GeSi2As3 (C2/m) was studied in DFT-r2SCAN, where its heat of formation equals -0.1 eV atom⁻¹.
ordered ZnGe₀.₁₂₅Si₀.₈₇₅Sb₂ (I-4, tetragonal) was studied in HSEsol, where its heat of formation equals 0.0 eV atom⁻¹.
Within DFT-r2SCAN, LaPd₆Cu₆ (Immm, orthorhombic) is found to have a heat of formation of -0.3 eV atom⁻¹.
Within r²SCAN+rVV10, ZnAlSbTe (Pmn21) is found to have a heat of formation of -0.4 eV atom⁻¹.
Within DFT-r2SCAN, La2CoSn4 (Amm2) is found to have a heat of formation of -0.6 eV atom⁻¹.
Ti₃Re₂Cd (P4/mmm, tetragonal) was studied in DFT-r2SCAN, where its heat of formation equals -0.4 eV atom⁻¹.
α-Ta₃Ge was studied in DFT-r2SCAN, where its heat of formation equals -0.3 eV atom⁻¹.
Within DFT-r2SCAN, BaPd5Sn3 (Cmcm) (no spin) is found to have a heat of formation of -0.6 eV atom⁻¹.